Simulation summary

monoclinic GaLaC6 (C2/m, no. 12), non-spin-polarized; r2SCAN+D4; density: 4.67 g/cm³; states at Fermi level: 0.117 per eV per atom
rhombohedral Zn3Ni13Tm6 (R-3m, no. 166), interstitial carbon; DFT (r2SCAN) (remark: 4f moments left out); binding energy of one added C atom: -0.17 eV; volume that one added C atom takes up: 11.0 Å³; change of the cell's net moment with one C atom added: 0.00 μB
trigonal Pt2B (P-3m1, no. 164); vdW-DF-cx; density: 16.99 g/cm³; energy above competing phases: 91 meV/atom; states at Fermi level: 0.32 per eV per atom
orthorhombic Mn2K3H2Cl5 (Immm, no. 71); r2SCANh; largest atomic moment: 3.91 μB; magnetisation: 0.00 T; lead of parallel spins over the best other order: -40 meV per magnetic atom
rhombohedral Bi2K6O (R-3, no. 148); r2SCAN+rVV10; net moment: 0.0 μB per atom
InVO4 (Pnma); r2SCAN+rVV10; bulk modulus: 85 GPa [experiment: InVO4 (CrVO4-type, Cmcm): bulk modulus 69 GPa]
AuBe5-type Ni5Zr, double counting: fixed, kelvin: 600, wavelength: 633; r2SCAN+DMFT at 600 K with a fixed double counting, paramagnetic, from the conductivity under 0.5 eV; plasma energy of the conductivity under 0.5 eV by DMFT: 4.27 eV
cubic Zn4TiZr (F-43m, no. 216); DFT (r2SCAN); bulk modulus: 116 GPa
trigonal NiMgK2Si2O7 (P312, no. 149), neutral oxygen vacancy; r2SCAN+U; change of the net moment by a vacancy: 0.00 μB
rhombohedral BHS (R3m, no. 160); hybrid DFT (HSE06); calculated least direct gap: 5.86 eV
(1 3 1)-oriented monoclinic Sc6Ge2CSe3 surface (C2/m, no. 12); DFT (r2SCAN) (remark: on (131), N next to Sc, H to C and Sc); barrier to splitting adsorbed NH3 in r2SCAN: 0.84 eV; transition-state energy for splitting NH3 in r2SCAN: -0.26 eV
La2Te3 (Fddd); r2SCAN+rVV10; net moment: 0.0 μB per atom